DFT results

first transition state in the aqueous cleavage of the Si-O bond of SiF3-OGa(OH)2(H2O) (a cluster model of a silicate of Ga) by HF, 3 further explicit waters, etchant at 1 mol/L, associative path; at this point: Si-F forms | ωB97M-V/SMD//B3LYP-D4 | WBI of the Si–O bond to the leaving group 0.89 | intrinsic atomic orbital (IAO) charge on the Si center 2.07 e | intrinsic atomic orbital (IAO) charge of the departing oxygen -1.02 e | Wiberg bond index of the forming Si–F bond 0.13
third transition state in the aqueous cleavage of the Si-O bond of Si(OH)2-O in the ring Si(OH)2O(SiH2O)4 (a cluster model of SiO2) by H3PO4 with H3O⁺, 3 further explicit waters, etchant at 1 mol/L, its parts already together, associative path; at this point: Si-O breaks | ωB97M-V/SMD//B3LYP-D4 (remark: the vibrations don't confirm a saddle) | WBI of the Si–O bond to the leaving group 0.12 | intrinsic atomic orbital (IAO) charge on the Si center 1.92 e | intrinsic atomic orbital (IAO) charge of the departing oxygen -0.89 e
first transition state in the aqueous cleavage of the Si-O bond of Si(OH)2F-OH by water (helped by H3PO4), 3 further explicit waters, etchant at 1 mol/L, associative path; at this point: Si-O forms | ωB97M-V/SMD//B3LYP-D4 | WBI of the Si–O bond to the leaving group 0.75 | intrinsic atomic orbital (IAO) charge on the Si center 1.96 e | intrinsic atomic orbital (IAO) charge of the departing oxygen -0.90 e | Wiberg bond index of the forming Si–O bond 0.23
the second transition state in the aqueous cleavage of the Si-O bond of Si(CH2NH2)(OH)2-OSiH3 (a cluster model of a low-k film or a silane's monolayer) by H3PO4, 3 further explicit waters, etchant at 1 mol/L, associative path; at this point: Si-O breaks and H transfer | ωB97M-V/SMD//B3LYP-D4 | WBI of the Si–O bond to the leaving group 0.38 | intrinsic atomic orbital (IAO) charge on the Si center 1.78 e | intrinsic atomic orbital (IAO) charge of the departing oxygen -0.89 e
the third transition state in the aqueous cleavage of the Si-O bond of Si(OH)2F-OSi(OH)3 (a cluster model of SiO2) by H3PO4, 4 further explicit waters, etchant at 1 mol/L, associative path; at this point: Si-O breaks | ωB97M-V/SMD//B3LYP-D4 | WBI of the Si–O bond to the leaving group 0.24 | intrinsic atomic orbital (IAO) charge on the Si center 1.96 e | intrinsic atomic orbital (IAO) charge of the departing oxygen -0.88 e
TS2 for cleavage of the Si–O bond of the SiO₂ model cluster Si(OSiH₃)(OH)₂-OSiH₃ by H₃PO₄ in water, 4 further explicit waters, etchant at 1 mol/L, associative path; at this point: H transfer | ωB97M-V/SMD//B3LYP-D4 | WBI of the Si–O bond to the leaving group 0.46 | intrinsic atomic orbital (IAO) charge on the Si center 1.86 e | intrinsic atomic orbital (IAO) charge of the departing oxygen -0.91 e
third transition state in the aqueous cleavage of the Si-O bond of SiF3-OHf(OH)3 (a cluster model of a silicate of Hf) by HF with H3O⁺, 3 further explicit waters, etchant at 1 mol/L, its parts already together, associative path; at this point: Si-O forms | ωB97M-V/SMD//B3LYP-D4 | WBI of the Si–O bond to the leaving group 0.59 | intrinsic atomic orbital (IAO) charge on the Si center 2.05 e | intrinsic atomic orbital (IAO) charge of the departing oxygen -0.83 e | Wiberg bond index of the forming Si–O bond 0.06
first transition state in the aqueous cleavage of the Si-O bond of Si(OH)3-OC(O)CH3 (a cluster model of deposited SiO2) by HF2⁻, 3 further explicit waters, etchant at 1 mol/L, associative path; at this point: Si-F forms and H transfer | ωB97M-V/SMD//B3LYP-D4 | WBI of the Si–O bond to the leaving group 0.52 | intrinsic atomic orbital (IAO) charge on the Si center 1.89 e | intrinsic atomic orbital (IAO) charge of the departing oxygen -0.68 e | Wiberg bond index of the forming Si–F bond 0.24
the first transition state in the aqueous cleavage of the Si-O bond of Si(CH=CH2)(CH3)2-OSiH3 (a cluster model of a silylated oxide or low-k film) by HF2⁻, 3 further explicit waters, etchant at 1 mol/L, associative path; at this point: Si-F forms and 2 H transfers | ωB97M-V/SMD//B3LYP-D4 | WBI of the Si–O bond to the leaving group 0.54 | intrinsic atomic orbital (IAO) charge on the Si center 1.52 e | intrinsic atomic orbital (IAO) charge of the departing oxygen -1.01 e | Wiberg bond index of the forming Si–F bond 0.21
first intermediate in the aqueous cleavage of the Si-O bond of Si(OH)3-OSn(OH)3 (a cluster model of a silicate of Sn) by water, 3 further explicit waters, in pure water, associative path; at this point: adduct | ωB97M-V/SMD//B3LYP-D4 | WBI of the Si–O bond to the leaving group 0.54 | intrinsic atomic orbital (IAO) charge on the Si center 1.89 e | intrinsic atomic orbital (IAO) charge of the departing oxygen -0.86 e
initial intermediate of aqueous acid hydrolysis with H₃O⁺ of the Si-O bond in Si(OH)₂F-OSi(OH)₃, a cluster model for SiO₂, 4 further explicit waters, etchant at 1 mol/L, associative path; at this point: adduct | ωB97M-V/SMD//B3LYP-D4 (remark: a structure keeps a stray imaginary mode) | WBI of the Si–O bond to the leaving group 0.66 | intrinsic atomic orbital (IAO) charge on the Si center 1.95 e | intrinsic atomic orbital (IAO) charge of the departing oxygen -1.02 e
second transition state in the aqueous cleavage of the Si-O bond of Si(CH2SiH3)(OH)2-OSiH3 (a cluster model of a low-k film or a silane's monolayer) by HF2⁻, 3 further explicit waters, etchant at 1 mol/L, associative path; at this point: Si-O breaks and H transfer | ωB97M-V/SMD//B3LYP-D4 | WBI of the Si–O bond to the leaving group 0.18 | intrinsic atomic orbital (IAO) charge on the Si center 1.85 e | intrinsic atomic orbital (IAO) charge of the departing oxygen -0.90 e